First-principles data

Calculations on interstitial H in amorphous In-Nb oxide (In:Nb = 5:1) with HSE06 (relaxed in HSE06) (remark: a learned potential made the glass; probably too shallow; leaves out levels buried in the valence band) yield a standard deviation over sites of the filled Kohn-Sham level of H (charge -1) of 0.13 eV.